- ordered Al1.25Ga0.75NAs (space group Cm): r2SCAN DOS within ~0.4 eV of E_F 0.110 states/eV per atom, G_VRH 45.92 GPa, E_Hill 119.9 GPa, Voigt-Reuss-Hill Poisson ratio ν_VRH 0.305, polycrystalline longitudinal sound velocity 6.127 km s⁻¹, S-wave velocity of the polycrystalline material 3.243 km s⁻¹